Task: estimate the one-shot HSE06 on r²SCAN+rVV10 orbitals and geometries result for an unsupported (101) nanosheet comprising 8 cationic layers of orthorhombic Pca21-ZrO2 (bulk P along [001], 3 surface oxygen per face per 37 Å² cell replaced, each by 2 fluorine atoms) (remark: not checked against measurements).
Answer: polymorph energy of the bulk from which the slab was cut, measured from the monoclinic (P21/c) bulk 62.4 meV per cation

Q: What does one-shot HSE06 on r²SCAN+rVV10 orbitals and geometries give for a free-standing (100) film of 2 cation layers cut from cubic (Fm-3m) HfO2 (bare, held to its symmetry) (remark: not checked against measurements)?
A: The polymorph energy of the bulk from which the slab was cut, measured from the monoclinic (P21/c) bulk is 238.1 meV per cation.

Q: What does r²SCAN+rVV10 give for an unsupported (001) nanosheet comprising 2 cationic layers of orthorhombic Pca21-Hf0.5Zr0.5O2 (P ∥ c, alternating Hf/Zr planes, 2 H2O(ads)/26 Å² on each face) (remark: not checked against measurements)?
A: The polymorph energy of the bulk from which the slab was cut, measured from the monoclinic (P21/c) bulk is 39.3 meV per cation.